According to r2SCAN+rVV10, wurtzite AlN with 33.3% La on the cation sublattice ((0001) epitaxial film, biaxial strain of -2%, alloy modelled by one Al<sub>32</sub>La<sub>16</sub>N<sub>48</sub> SQS, spatially uniform P reversal passing through hexagonal BN-like layers) (remark: not checked against measurements; the saddle didn't fully converge) has a switching barrier of 322.0 meV per formula unit.